PBEsol gives Zn5PbTe6 in P3m1 a formation energy per atom of -0.33 eV per atom. N12 gives AlRu7 in Fm-3m (+4.5% [110]/[001] shear strain) (remark: doubtful) a DOS within ~0.2 eV of E_F of 1.184 states/eV per atom and a strain energy of 14.92 meV atom⁻¹. HSE06 gives ordered Hg0.25Cd0.75Se0.5Te0.5 in R3m (ε_biax = -2% in the (10-10) plane) a calculated E_g of 0.61 eV. HSE06 predicts that ordered RbSr0.5Ca0.5As0.5P0.5 in Pm (-1.5% [100] uniaxial strain) has a calculated minimum direct band gap of 2.028 eV, a directional harmonic mean hole mass ⟨1/m_h*⟩⁻¹ of 1.046 m_e, a strain energy of 0.711 meV atom⁻¹ and a tension-positive uniaxial stress of -0.399 GPa. WC gives ordered CdS0.6Se0.2Te0.2 in R3m (at p = 4 GPa) a calculated E_g of 0.00 eV. PBEsol predicts that SnCd3Pb2Se6 in P3m1 has a reflectivity at 589 nm of 53.44 %, an index of refraction n for 589 nm light of 4.890, an extinction coefficient at 589 nm of 2.705, an index of refraction n for 193 nm light of 1.233 and an extinction coefficient at 193 nm of 1.552. PBEsol predicts that tetrataenite (FeNi) (+3.38% [001]/[100] shear strain) has a mean NN distance of 2.453 angstrom, a shortest Ni nearest-neighbour distance of 2.453 angstrom and a longest center-to-vertex distance in the Ni coordination polyhedron of 2.513 angstrom. rVV10 predicts that C7H4Cl2O in P21 (at p = 4 GPa) (remark: without LO-TO splitting) has a maximum zone-center phonon frequency (no LO-TO splitting) of 3162 cm^-1. MACE-MPA-0 (machine-learned potential) gives PbAg2BeSe4 in I-4 an average volume per atom of 25.7 Å^3/atom. WC predicts that SnInAu2 in P4/mmm has a DOS within ~0.2 eV of E_F of 0.397 states/eV per atom. r2SCAN predicts that Cu2Au9Mn in P4/mmm (at p = 5 GPa) has an average volume per atom of 16.0 Å^3/atom. LDA predicts that Al4Ni in I4/m (ε_biax = +1.2% in the (001) plane) has a DOS within ~0.2 eV of E_F of 0.419 states/eV per atom.